Calculated properties

tetragonal Nb2HfCN2 [I4mm, #107], (110) surface plane, 6.7-Å-thick slab
functional: HISS
computed energy gap: 0.00 eV

Ta8W [I4/mmm]
functional: PET-OMAD-S (machine-learned potential)
mean atomic volume: 17.4 Å3/atom

monoclinic VTiSi4 [C2/m, #12], (001) surface plane, 14.2-Å-thick slab
functional: GAM
remark: doubtful: it includes the strain energy of another functional's geometry
specific surface energy: 2.10 J m⁻²

cubic Pt6Cr2B [Fm-3m, #225], (111) surface plane, 4.6-Å-thick slab
functional: GGA-PBEsol
net magnetization: 0.68 μ_B/atom

orthorhombic ordered Sr0.5Ca0.5Se1.5S0.5 [Aem2, #39]
functional: GGA-PBEsol
K0: 51 GPa

B2 CuPd [Pm-3m, #221], Re atom occupying a Pd lattice site (Re_Pd), site fraction 1/16
functional: LDA
remark: doubtful
near-Fermi-level density of states (DOS, window half-width ≈ 0.4 eV): 0.798 states/eV per atom

monoclinic ordered Y3Ta0.5Nb0.5O7 [C2/m, #12], neutral Nb interstitial (Nb_i), calculated in a cell of 44 atoms
functional: GGA-PBEsol
computed largest energy gap near the Fermi level: 1.924 eV
computed E_LUMO − E_HOMO: 0.494 eV

L21 AlCo2Zr, (110) surface plane, 4.2-Å-thick slab
functional: HSE
net magnetization: 0.41 μ_B/atom

rhombohedral Al6CuPdBa2 [R-3m, #166], neutral Cu vacancy defect (Vac_Cu), calculated in a cell of 40 atoms
functional: TASK
near-Fermi-level density of states (DOS, window half-width ≈ 0.4 eV): 0.265 states/eV per atom

Li2FeAlO4 [Pmn21], N substituting for O (site 2 of 3), 1 in 16
functional: GGA-PBEsol
net μ_spin per cell: 19 μB
largest on-site spin moment: 3.888 μB

orthorhombic SnPb4Se2Te3 [Imm2, #44]
functional: SOGGA
computed energy gap: 0.24 eV

rhombohedral cobalt(III) chloride (CoCl3) [R-3, #148], 2D slab, number of layers: 1
functional: r²SCAN
remark: doubtful: it includes the strain energy of another functional's geometry
formation energy: -0.87 eV/atom

orthorhombic Al2MnGe [Cmcm, #63], (001) surface plane, 15.7-Å-thick slab
functional: HSE
remark: doubtful
electron work function: 3.95 eV

monoclinic ordered Zr2.5Ti0.5Sn [Pm, #6]
functional: BEEF-vdW
formation energy: -0.30 eV/atom

Mg14InBi [P-6m2], neutral In interstitial, 48-atom cell, from the pure elements
functional: GGA-PBEsol
remark: doubtful
defect formation enthalpy ΔHf: 1.55 eV

HP-clinoenstatite magnesium metasilicate, C atom occupying a Si lattice site (C_Si), doped with 25% carbon
functional: SCAN
computed largest energy gap near the Fermi level: 5.119 eV
computed E_LUMO − E_HOMO: 5.119 eV
observed: undoped MgSiO3 (enstatite, Pbca): band gap 8.8 eV (300 K, normal-incidence specular reflectance)

monoclinic Bi2Au3Cd5Pd8 [Cm, #8]
functional: HSE
remark: doubtful: it includes the strain energy of another functional's geometry
formation energy: -0.36 eV/atom

Cd2Hg4S3Se3 [Cm]
functional: HSE
median optical excitation energy: 4.522 eV

tetragonal Au2WTa5 [P-4m2, #115]
functional: r2SCAN+SOC
near-Fermi-level density of states (DOS, window half-width ≈ 0.4 eV): 1.018 states/eV per atom

triclinic Cd2BaK2Te4 [P-1, #2], Cu atom occupying a Cd lattice site (Cu_Cd), site fraction 1/6
functional: r²SCAN
ΔE_sub: 1.62 eV

orthorhombic BiAgCa [Cmc21, #36], neutral Ca vacancy defect (Vac_Ca), pure-element reservoirs, 24-atom supercell
functional: vdW-DF2
remark: doubtful: it includes the strain energy of another functional's geometry
defect formation enthalpy ΔHf: 1.70 eV

monoclinic Bi2In6Au [P2/m, #10]
functional: HSE
near-Fermi-level density of states (DOS, window half-width ≈ 0.2 eV): 0.326 states/eV per atom

trigonal Sn3TaS7Se [P3m1, #156], Nb atom occupying a Ta lattice site (Nb_Ta), site fraction 1/4
functional: HSE06+D3(BJ)
remark: doubtful: it includes the strain energy of another functional's geometry
ΔE_sub: 0.06 eV

monoclinic Mn2VSe3 [Pm, #6], Cr atom occupying a Mn lattice site (Cr_Mn) (8-fold site), site fraction 1/8
functional: GGA-PBEsol
remark: doubtful: the moment doesn't fit the electron count, so bands are partly filled on this k-mesh
net μ_spin per cell: 0.617 μB
largest on-site spin moment: 3.718 μB